Computed values

| crystal | space group | theory | spontaneous polarisation [μC/cm²] |
|---|---|---|---|
| BiScO4 | P2/c | r2SCAN, at 0 K, by one route | 0 |
| Bi1 Cs1 O2 | C2/c | r2SCAN, at 0 K, by one route | 0 |